Within rev-vdW-DF2, the reaction AlH(acac)* → AlH* + acac* on Cu(111) (acac: acetylacetonate) (remark: this method puts whole depositions too far uphill) is found to have a reaction energy (each species adsorbed separately) of 2.05 eV.
Within DFT-r2SCAN, the Sc vacancy on Al-terminated L12 Al3Sc(110) (unreconstructed surface, lowest-energy termination) (remark: not checked against measurements) is found to have an effective formation energy (against the bulk, stoichiometric crystal at 300 °C) of 1.13 eV.
The F–vacancy complex (FO–VO) in alpha-alumina (most stable geometry for each charge state) was studied in DFT-HSE06 (remark: the supercell may bias an open shell's anisotropy; not checked against measurements), where its lowest principal value of the elastic dipole (positive if it expands the crystal) (charge 0) equals -1.1 eV, its middle principal value of the elastic dipole (positive if it expands the crystal) (charge 0) equals 3.7 eV and its highest principal value of the elastic dipole (positive if it expands the crystal) (charge 0) equals 16.4 eV.
Silicon on a nitrogen site at an I2-type (0001) stacking fault in AlN (aluminum nitride) (P6_3mc) (in the q = -1 charge state) was studied in PBEsol on r2SCAN geometries (remark: not checked against measurements), where its segregation energy (on the site nearest the fault plane, negative if bound, from the side of the polar fault on which the guest's energy is lower) equals -0.025 eV and its segregation energy (on the lowest site near the fault, negative if bound, from the side of the polar fault on which the guest's energy is lower) equals -0.168 eV.
A surface Ru atom (bonded to 2 H and 9 Ru, and to 2 C of the adsorbate; 0.2 Å above the adsorbate-free surface's top heavy atom) beside reacted C2H2 (turned into C2H3 (with H from the slab, on Ru)) on Ru(0001) fully covered with fcc-site H (adsorption density 0.99 nm⁻²) was studied in PBEsol ΔSCF on r2SCAN+rVV10 geometries (remark: other products may be lower), where its core-level Ru 3d5/2 binding energy (from the Fermi level, calibrated to one measured line) equals 279.97 eV and its core-level Ru 3d5/2 binding-energy shift (relative to the substrate's own line) equals -0.02 eV.
dissociation of adsorbed CH3CH2CHC into CH3CHCHC* and H* on Al-terminated Al3Ti(110) was studied in rev-vdW-DF2 (remark: this method missed its lab check), where its activation barrier from the adsorbed reactant equals 1.23 eV.
A surface Ta atom (bonded to 5 N, and to N of the adsorbate; 0.4 Å below the adsorbate-free surface's top heavy atom; one of 2 alike) beside intact adsorbed HfCp(NMe2)3 on bare cubic TaN(100), distorted (coverage 0.65 per nm²) was studied in r2SCAN ΔSCF on r2SCAN+rVV10 geometries (remark: its lab check passed, but had no case like this; the thin slab distorts; the surface is metastable, as it has a lower form; the slab is probably too thin, so it may be 0.4 eV off; a bond of the surface opens), where its core-level Ta 4f7/2 binding-energy shift (relative to the substrate's own line) equals -0.19 eV, its initial-state part of the Ta 4f7/2 shift (relative to the substrate's own line) equals -0.29 eV and its final-state (screening) part of the Ta 4f7/2 shift (relative to the substrate's own line) equals 0.10 eV.
Within r2SCAN+rVV10//rev-vdW-DF2, the reaction CH2NCH2* → CH2N* + CH2* on Hf/N-terminated HfN(100) (remark: not checked against measurements; the program warned about an electronic state) is found to have a reaction energy (each species adsorbed separately) of 0.12 eV.
An In atom (bonded to 5 O; 3.66 Å from the defect) at an O vacancy holding one H (charge -1; as H on metal; the missing O was bonded to 2 In and 1 Ga; nearest metals Ga at 1.7 Å, In at 2.6 Å, Ga at 3.2 Å, Zn at 3.3 Å and In at 3.5 Å) in InGaZnO4 (amorphous, low density, 4.75 g/cm³) was studied in LAK on r2SCAN geometries (remark: such values missed their lab check, which had only other elements; a learned potential made the glass; it may ionize in a larger cell; metals trap two of the electrons, and in HSE06 such forms are almost never as stable as charge +1), where its quadrupole coupling C_Q of ¹¹⁵In equals -237 MHz.
Within PBEsol ΔSCF on HSE06 geometries, an O atom (bonded to 1 Si at 1.62 Å and 2 Zr at 2.20 to 2.28 Å; at the interface) in a stack of interface model of monoclinic ZrO2(001) on a-SiO2 (remark: atoms' shifts narrowly missed their lab check; one small model of the interface) is found to have a core-level O 1s binding-energy shift (relative to the mean line inside the monoclinic ZrO2) of 0.76 eV, an initial-state part of the O 1s shift (relative to the mean line inside the monoclinic ZrO2) of -0.05 eV and a final-state (screening) part of the O 1s shift (relative to the mean line inside the monoclinic ZrO2) of 0.81 eV.
Within r2SCAN+rVV10, a rearranged form of bare monoclinic HfO2(001), after adsorbing 8.5 HF per nm² (1.05 nm² cell) (remark: a rebuilt layer, which a real surface needn't reach) is found to have a shift of the vacuum level from the unmodified surface (against the potential deep in the slab) of -0.49 eV.
Within rev-vdW-DF2, the reaction Ti(CH3NCH2)(N(CH3)2)* → Ti(N(CH3)2)* + CH3NCH2* on Si-terminated TiSi(210) (axes b < c < a) (remark: this method puts whole depositions too far uphill) is found to have a reaction energy (each species adsorbed separately) of 1.00 eV.
Within DFT-r2SCAN, nitrogen substituting for oxygen in amorphous indium gallium zinc oxide (In:Ga:Zn = 3:2:1) (oxygen site, original nearest neighbors: Ga 2.00 Å, In 2.15 Å, In 2.17 Å, In 2.23 Å) (remark: a learned potential made the glass; not checked against measurements, and a related check on crystals missed; a single hole may be bound too weakly; one site in one model) is found to have an effective correlation energy U of 0.19 eV.
Within DD-PBE0 on HSE06 geometries, the B–Ga complex (BSi–GaSi) in α-quartz silica (charge -1, spin 1/2, about C1 symmetry, nucleus: O with 1 B at 1.44 Å and 1 Si at 1.60 Å, 2.31 Å from the atom with the most spin) is found to have an isotropic ¹⁷O hyperfine coupling a of -5.62 MHz, an axial ¹⁷O hyperfine coupling b (A∥ = a + 2b) of -8.56 MHz, a quadrupole coupling eQVzz/h of ¹⁷O of -6.28 MHz and a net spin on the atom (in its Voronoi cell) of 0.043 electrons.
Within DFT-r2SCAN, Mg at the fcc Al Σ5 (310)[001] symmetric tilt GB (most energetically favourable site, 1 impurity atom per 1.01 nm²) is found to have a shortest Mg-Al distance from the solute of 2.94 Å and a Voronoi volume of the Mg solute of 20.6 Å³.
the gas-phase DEA reaction e⁻ + SiI → Si⁻ + I was studied in CCSD(T)//ωB97X-D3(BJ) (remark: not checked against measurements), where its thermochemical threshold energy at 0 K equals 1.55 eV.